Calculated properties

PBEsol+DMFT run on Au3Fe2Ge [P63/mmc] finished: computed band gap = 0.00 eV
PBEsol run on V4N3 [I4/mmm], keeping the Nb4N3 lattice finished: computed band gap = 0.00 eV